DFT results

With TM, we obtain for a thin (001)-oriented layer of TaSn (about 11 Å thick, with Ga for the outermost Sn) a vacuum work function of 4.14 eV.